Calculated properties

the reaction cyclo[CCCHCHCHCH]* → cyclo[CCCCHCHCH]* + H* on Si/Ti-terminated Ti5Si3(0001); r2SCAN+rVV10//rev-vdW-DF2 (remark: not checked against measurements; run without spin, with rev-vdW-DF2's change with spin added; the program warned about an electronic state); reaction energy (each species adsorbed separately) -0.86 eV
transition state of the gas-phase ligand exchange Co(acac)2 + SiH2I2 → Co(acac)I + SiH2IOC(CH3)(CHC(CH3)(O)), quartet path, step 1 of 2; acac: acetylacetonate; ωB97X-D3(BJ); magnitude of the imaginary frequency 47 cm-1; total Hirshfeld charge on the first reactant's atoms 0.01 e; net spin population on the first reactant's atoms 2.95
the reaction chd* → cyclo[CH2CHCHCHCHCH]* + H* on Mo(110) precovered with 2.9 (CH3)3CN per nm², 1.75 nm² cell, chd: 1,3-cyclohexadiene; r2SCAN+rVV10//rev-vdW-DF2 (remark: the same calculation in rev-vdW-DF2 missed its lab check on clean surfaces' barriers); activation barrier from the adsorbed reactant 0.35 eV
gaseous ZnH(hmds), name: (bis(trimethylsilyl)amido)hydridozinc; binary-encounter-Bethe (BEB) theory on Hartree-Fock orbitals with an ωB97M-V threshold (remark: this method missed its lab check); peak total electron-impact ionization cross section 28.2 Å²
the third transition state in the aqueous oxidation of the In-N bond of In(OH)2(H2O)-NH2 (a cluster model of InN) by Br2, 3 further explicit waters, etchant at 1 mol/L, multistep oxidation; at this point: In-Br forms and In-O breaks; ωB97M-V/SMD//B3LYP-D4; In-N Wiberg bond order (bond to the leaving group) 0.25; intrinsic atomic orbital charge on the central In 1.45 e; intrinsic atomic orbital charge on the leaving N -0.68 e; In-Br Wiberg bond order (forming bond) 0.28
an extra Pd atom in amorphous W4N, relaxed from the largest voids, mean over sites; PBEsol on r2SCAN geometries (remark: the same calculation in r2SCAN missed its lab check; a learned potential made the glass; some hops end in hardly any well; an estimate, as the glass settled further at some sites; single hops understate the barrier to diffusion); solution energy at the easiest hop's saddle (against bulk Pd) 2.63 eV
low-density amorphous structure of InGaZnO4 at 4.75 grams per cubic centimetre, O atom (bonded to 2 In and 1 Ga; 3.32 Å from the defect) at an O vacancy holding one H (charge +1; as H on metal; the missing O was bonded to 2 In and 1 Ga; nearest metals Ga at 1.7 Å, In at 2.2 Å, In at 2.3 Å, Ga at 3.0 Å and Zn at 3.1 Å); LAK on r2SCAN geometries (remark: such values missed their lab check; a learned potential made the glass; the sign means little, as η is near 1); quadrupole coupling C_Q of ¹⁷O -4.20 MHz
added chlorine atom in amorphous W2C, single cell, lowest-energy site, W neighbors at 2.36, 2.37, 2.45 and 2.50 Å, no ZPE; RPBE on rescaled r2SCAN geometries (remark: not checked against measurements; a most stable site has a host atom moved to another place, and a lower one may have been missed; a learned potential made the glass); solution energy at the most stable site (per atom, from Cl2 gas) 2.15 eV
(2×1)-reconstructed Ge(100) surface with each dimer atom capped by one H, O atom (in OH; bonded to H, and to Ge of the surface) of reacted atomic O (turned into OH (with H from the slab, on Ge)), coverage 0.78 × 10¹⁴ cm⁻²; r2SCAN ΔSCF on r2SCAN+rVV10 geometries (remark: other products may be lower); core-level O 1s binding energy (from the vacuum level of the adsorbate-free surface, calibrated to one measured line) 535.95 eV
the reaction AlH(CH3)2Cl* → AlH(CH3)2* + Cl* on Al/Ru-terminated RuAl(110); optB88-vdW//rev-vdW-DF2 (remark: the same calculation in rev-vdW-DF2 missed its lab check; the saddle is mainly another motion than the bond's breaking; further bonds break past the saddle); activation barrier from the adsorbed reactant 0.00 eV
ZrSi2 in Cmcm, free-standing 1.73 nm thick (010) film, 11 atomic layers, both faces Si-terminated and cut 2.14 Å above the next Zr layer; PBEsol on rescaled r2SCAN geometries (remark: not checked against measurements); excess energy over the bulk crystal (0 K, surplus atoms referred to diamond Si) 0.225 eV/atom; excess energy per nominal surface area (0 K, surplus atoms referred to diamond Si) 1.90 J/m²
attack of HF(aq) that breaks the Si–N bond of Si(OH)3-NH2 (a cluster representing silicon nitride), without additional explicit water molecules, etchant 1 mol L⁻¹, associative route; PBE0-D3(BJ)/SMD//B3LYP-D4 (remark: this method missed its lab check); Gibbs energy of the reactant complex relative to the separated reactants (25 °C) -7.1 kJ/mol; Gibbs energy of the first transition state relative to the separated reactants (Si-F forms, 25 °C) 17.0 kJ/mol; Gibbs energy of the intermediate relative to the separated reactants (adduct, 25 °C) -72.5 kJ/mol; Gibbs energy of the second transition state relative to the separated reactants (Si-N breaks, 25 °C) -50.7 kJ/mol; Gibbs energy of the product complex relative to the separated reactants (25 °C) -71.8 kJ/mol